Computed values

- reaction RhCp(CO)* → Rh(Cp)* + CO* on Rh(100): harmonic transition-state theory on optB88-vdW//rev-vdW-DF2 (remark: the same calculation in rev-vdW-DF2 missed its lab check on barriers; a ligand is bound by another atom than usual; an adsorbate's ring lies on the surface, and has nearly left its metal) log10 k_fwd (s⁻¹) at 200 °C 12.2, log10 k_fwd (s⁻¹) at 300 °C 12.3, log10 k_fwd (s⁻¹) at 400 °C 12.4
- reaction Ir(Me-amd)(CO)2* → Ir(CO)2* + Me-amd* on Ir(111) precovered with 5.6 CO per nm², 1.61 nm² cell, Me-amd: N,N'-dimethylacetamidinate: harmonic transition-state theory on optB88-vdW//rev-vdW-DF2 (remark: the same calculation in rev-vdW-DF2 missed its lab check on clean surfaces' barriers; a lower path may have been missed; DFT didn't follow the whole path; may be too fast, as any rise to the separated fragments isn't counted) log10 k_fwd (s⁻¹) at 200 °C 3.1, log10 k_fwd (s⁻¹) at 300 °C 4.7, log10 k_fwd (s⁻¹) at 400 °C 5.7, common logarithm of the reaction probability per surface collision from the gas phase at 300 °C, layer blocking not included 0.0